Calculated properties

Calculations on gaseous LiCl⁻ (doublet, anion of: lithium chloride) with ωB97X-D3(BJ) yield a Li–Cl distance of 2.126 Å.